1. CO2 adsorbed on CH3-terminated Si(111), with one CH3 on each top Si atom, coverage 0.87 per nm², reacted: C2H3O2 (with CH3 from the surface, on Si): ωB97M-V//r2SCAN+rVV10 (remark: not checked against measurements; other products may be lower) reactive adsorption energy from the gas (negative if exothermic) -0.63 eV
2. TiF adsorbed on Al-terminated Al3Ti(110): rev-vdW-DF2 (remark: this method missed its lab check) formation energy (against Ti(s), HF(g) and H2(g)) -1.55 eV
3. HF on GaAs(100) (2×2) with As dimers each bearing a single H, molecular adsorption, coverage 0.78 nm⁻²: r2SCAN+rVV10 net Bader charge on the adsorbate -0.06 e, vacuum level shift on adsorption 0.06 eV
4. 4H-silicon carbide, W on the Si site (W_Si), 4H polytype, charge 0, spin 1, on the quasi-cubic site of Si, about C3v symmetry, nucleus: Si with 4 C at 1.87 to 1.89 Å, 3.2 Å from the atom with the most spin, mean of 3 alike: HSE06 (remark: the isotropic part lacks core polarization) isotropic ²⁹Si hyperfine coupling a -29.9 MHz, axial ²⁹Si hyperfine coupling b (A∥ = a + 2b) -1.58 MHz
5. isolated neutral Kr–Mo diatomic system, lowest-energy state found, with respect to the isolated atoms: scalar-relativistic r2SCAN (remark: not checked against measurements) interaction energy (2.2 Å apart) 2.295 eV, interaction energy (2.4 Å apart) 1.140 eV, interaction energy (2.6 Å apart) 0.574 eV, interaction energy (2.8 Å apart) 0.290 eV, interaction energy (3 Å apart) 0.143 eV, interaction energy (3.25 Å apart) 0.052 eV
6. amorphous HfO2 surface with an F coverage of 6.7 nm⁻², reaction Hf* + 4 F* + 3 H(Me2amd)(g) → Hf vacancy + HfF(Me2amd)3(g) + 3 HF(g) (Me2amd = N,N'-dimethylacetamidinate) at a top Hf atom (originally bonded to 5 F and 1 O), A = 1.19 nm² per surface cell: r2SCAN+rVV10 (remark: this method missed its lab check on which materials etch; one patch of a glass that a learned potential made; the surface is metastable, as it has a lower form) overall reaction energy per atom removed 5.56 eV
7. tellurantimony (antimony telluride), Si in an interstitial position (Si_i): HSE06 + a hydrogenic model with r2SCAN's band mass (remark: an unsure finite-size correction; a lower state may be missing; spin-orbit coupling matters here, and is left out; this method missed its lab check) transition level above valence band (+2/+1) 0.43 eV, transition level below conduction band (+2/+1) 0.00 eV, transition level above valence band (+1/0) 0.43 eV, transition level below conduction band (+1/0) 0.00 eV
8. gaseous Sb(OEt)2, name: diethoxoantimony: ωB97X-D3(BJ) zero-point energy 3.835 eV
9. Nb-doped 2H-WS2 (P63/mmc) with 3.12% of W sites substituted (5.7×10²⁰ cm⁻³), non-SOC calculation, bulk layered phase, ordered array of charge-neutral dopants, undoped lattice constants from r2SCAN+rVV10: LAK on r2SCAN+rVV10 geometries (remark: the same calculation in HSE06 missed its lab check) optical effective mass along c (undoped host with as many holes in rigid bands) 0.882 m_e, optical effective mass perpendicular to c (undoped host with as many holes in rigid bands) 0.690 m_e
10. gas-phase dissociative ionization e⁻ + ZnMe(NC4H8) → ZnMe + NC4H8⁺ (rearranged) + 2 e⁻, ligand: pyrrolidino: ωB97M-V//ωB97X-D3(BJ) (remark: not checked against measurements) thermochemical threshold energy at 0 K 8.11 eV
11. dehydrated a-SiO2 (1.4 free OH nm⁻², strained and exposed Si), PCl3 adsorbed, 10 Pa gas pressure, 1.45 nm² cell: transition-state theory on ωB97M-V//r2SCAN+rVV10 (remark: not checked against measurements; one patch of a glass that a learned potential made; the slab has a lower form) log10 of the equilibrium fractional coverage by the intact molecule, ignoring reactions (250 °C) -6.5
12. the Sc vacancy on Al-terminated L12 Al3Sc(210), ideal cut, lowest-energy termination: r²SCAN (remark: not checked against measurements; its lowest form is Al vacancy plus Sc vacancy plus Al adatom; a lower form of the defect may exist; this ideal face wouldn't be stable in equilibrium) effective formation energy (against the bulk, stoichiometric crystal at 300 °C) 0.62 eV
13. NRe3 (space group P-6m2): RPBE (remark: not checked against measurements) ballistic conductance per area (across the (0001) plane) 0.976 ×10¹⁵ S/m², ballistic conductance per area (across the (10-10) plane) 0.716 ×10¹⁵ S/m², ballistic conductance per area (across the (11-20) plane) 0.725 ×10¹⁵ S/m², ballistic conductance per area (across the (10-11) plane) 0.805 ×10¹⁵ S/m², ballistic conductance per area (mean over all planes) 0.870 ×10¹⁵ S/m²
14. a free-standing (110) film of 6 cation layers cut from rutile (P42/mnm) TiO2, bare: r2SCAN+rVV10 (remark: not checked against measurements; these methods wrongly put other TiO2 phases below rutile) energy relative to the bulk rutile (P42/mnm) phase 173.2 meV per cation
15. the aqueous cleavage of the Si-O bond of Si(OH)-O at a corner of the cage Si4O6, whose other corners bear H (a cluster model of SiO2) by water, 3 further explicit waters, in pure water, associative path: ωB97M-V/SMD//B3LYP-D4 (remark: this method missed its lab check) Gibbs energy barrier at 25 °C (largest rise from the reactants or any minimum reached first) 62.5 kJ/mol, log10 of the Eyring rate per bond in s⁻¹ (25 °C, in pure water) 1.8
16. zinc-blende cadmium sulfide (space group F-43m), N in an interstitial position (N_i), each chemical potential set to the energy per atom of the pure element: r2SCAN with HSE06 band edges (remark: a lower state may be missing; not checked against measurements) formation energy with Fermi level in mid gap 3.23 eV, most stable charge with Fermi level in mid gap 1 e
17. boron arsenide (space group F-43m), tin on an arsenic site at a coherent twin boundary (CTB) on (111), rotation twin, q = -1: r2SCAN (VASP) Bader charge of Sn (on the site nearest the fault plane) 0.7 e, shortest Sn-B distance (on the site nearest the fault plane) 2.208 Å, displacement of Sn off its site (on the site nearest the fault plane) 0.01 Å, Bader charge of Sn (far from the fault) 0.7 e, shortest Sn-B distance (far from the fault) 2.204 Å, displacement of Sn off its site (far from the fault) 0.00 Å
18. the gas-phase dissociative electron attachment e⁻ + TiCl4(AsH3) → TiCl3(AsH3)⁻ + Cl: B2GP-PLYP-D3(BJ)//ωB97X-D3(BJ) (remark: not checked against measurements) thermochemical threshold energy at 0 K 1.71 eV
19. bare (0001) face of ruthenium, (ethylcyclopentadienyl)(pyrrolyl)ruthenium adsorbed on a full inhibitor layer of acetic acid (bound by AcOH → C2H3O2* + ½ H2; 7.6 per nm²), slab cell with a surface area of 1.57 nm²: r2SCAN+rVV10 shortest distance from the molecule's N to an inhibitor's H 2.45 Å, height of the precursor's Ru above the undisturbed layer's top heavy atom 3.9 Å, net Bader charge of the adsorbed molecule 0.01 e
20. N on O's site in amorphous InGaZnO4 (cooled at 3 K/ps), at an O site originally bonded to Ga at 1.85 Å, Zn at 1.97 Å, Zn at 2.14 Å, In at 2.21 Å: HSE06 (relaxed in HSE06) (remark: a learned potential made the glass; not checked against measurements, and a related check on crystals missed; one site in one model) transition level below conduction band (0/-1) 1.01 eV, transition level above valence band (0/-1) 1.58 eV
21. amorphous mixed oxide of indium, gallium and zinc in the atomic proportions 2:2:1, Zn atom (bonded to 4 O; 3.17 Å from the defect) at interstitial H (charge -1; as H on metal; nearest metals Ga at 1.7 Å, Zn at 1.8 Å, Zn at 2.7 Å, Ga at 3.0 Å and Ga at 3.1 Å): LAK on r2SCAN geometries (remark: such values missed their lab check; a learned potential made the glass; usually not the lowest form at this charge) quadrupole coupling C_Q of ⁶⁷Zn -19.6 MHz
22. bare Mo(110), reaction Mo(CO)6 → Mo(CO)6* (between the inhibitors) at a full inhibitor layer of trimethylamine (bound by NMe3 → C3H8N* + ½ H2; 3.3 per nm²), 1.54 nm² cell, gas at 10 Pa: transition-state theory on r2SCAN+rVV10 (remark: not checked against measurements; from a constrained structure, not a true saddle; the top may be a constrained point on the way into the layer; with estimated vibrations) log10 of the prefactor of the reaction from the adsorbed state in s⁻¹ (250 °C) 10.8, log10 of the rate constant of the reaction from the adsorbed state in s⁻¹ (250 °C) 12.2
23. the first intermediate in the aqueous cleavage of the Si-N bond of Si(NH2)2(OH)-NHSiH3 (a cluster model of silicon nitride) by acid hydrolysis with H3O⁺, 3 further explicit waters, etchant at 1 mol/L, associative path; at this point: adduct: B3LYP-D4/C-PCM Si-N distance (bond to the leaving group) 1.727 Å
24. V_O + N near the interface of a-HfO2 on a-In3GaZn2O8, 0.0 Å deep in a-HfO2, measured from interface 2: HISS (remark: one site in one model; a metastable level in HSE06; the glass itself may hold the carrier; includes a wider rearrangement of the stack; the same calculation in HSE06 missed its lab check) transition level above valence band of amorphous In3GaZn2O8 (+2/+1) 2.86 eV, transition level above valence band of amorphous In3GaZn2O8 (+1/0) 2.72 eV